Calculated properties

Os2 Re1 Zr6(103) slab in I4/mcm by r²SCAN -> work function 3.90 eV
TlCuHfS3 in Pnma by r²SCAN -> volume 22.3 Å³/atom
Ba2 Cd1 O6 Ta1 in Fm-3m by r2SCAN+rVV10 -> spin polarisation of the current, negative for the minority spin 0.00 %, root-mean-square Fermi velocity 3.71 10⁵ m/s, lowest plasma frequency of any direction 3.03 eV, resistivity times mean free path 20.4 10⁻¹⁶ Ω m², resistivity times mean free path, along the best axis 20.4 10⁻¹⁶ Ω m², resistivity times mean free path, along the worst axis 20.4 10⁻¹⁶ Ω m²
HfBeSi in P63/mmc, spin-orbit: if heavy by the bands' velocities (r2SCAN, with PBEsol's spin-orbit correction) -> plasma energy in r2SCAN 2.02 eV
TiV11Ga3Si in Cm by PBEsol -> volume 13.2 Å³/atom
O16 Pb2 Se7 in P1 by PBEsol -> bulk modulus 13 GPa
Ag1 Sc1 Te2 in P3m1 by Meep, on r2SCAN+rVV10 with the gap of HSE06 -> wire-grid extinction ratio at 365 nm 22.7 dB, wire-grid transmittance at 365 nm 69 %
PbSnGe2Te4 in Cm by r2SCAN+rVV10 -> bulk modulus 35 GPa
As2 Mg2 Se3 Te2 in P-3m1, temperature: 300 by derived from AMSET without the carriers' screening of phonons (r2SCAN's bands fitted to HSE06's, with spin-orbit coupling), and from the phonons' Boltzmann equation (r2SCAN+rVV10) -> peak figure of merit with electrons at 600 K for the lattice scaled from 300 K 0.71
Mg2 O8 Ti3 in C2/m by r2SCANh -> electronic permittivity 4.30, lowest optical vibration at Γ 95 cm⁻¹, highest vibration at Γ, with the longitudinal shift 794 cm⁻¹
Mg2 O3 Ti1 in P31m by r²SCAN -> theoretical band gap 0.06 eV
molybdenum dinitride in P-6m2 by TASK -> theoretical excess of the least direct gap over the band gap in TASK 0.26 eV
Al4 P4 S1 Zn1 in P3m1 by HSE06 -> volume 20.5 Å³/atom
As1 Sn3 Te2(0001) slab in P-3m1 by PBEsol -> surface energy 0.36 J/m2
Al1 B2 Lu2 O12 Sc1 Te1 in R3, temperature: 300 by Boltzmann equation in PET-MAD, on a structure that the potential relaxed and DFT didn't -> share of the lattice thermal conductivity that is tunnelling between modes at 300 K by the Boltzmann equation in a learned potential 3.85 %, share of the heat-carrying phonons' scattering that is by four-phonon collisions at 300 K by the Boltzmann equation in a learned potential 3.8 %, free path beyond which half of the heat is carried at 300 K by the Boltzmann equation in a learned potential 53.3 nm, lattice thermal conductivity along a at 300 K by the Boltzmann equation in a learned potential 7.77 W/(m K), lattice thermal conductivity along b at 300 K by the Boltzmann equation in a learned potential 7.77 W/(m K), lattice thermal conductivity along c at 300 K by the Boltzmann equation in a learned potential 5.78 W/(m K)
Ba6 Bi3 F8 Sr1 in P4/mmm, wavelength: 633, thickness: 10 by PBEsol -> redness a* 25, yellowness b* -13, chroma C* 28, share of sunlight that a flat surface absorbs 55 %, transmittance of daylight through a film 10 nm thick 95 %, width of the hyperbolic range of photon energy 1.62 eV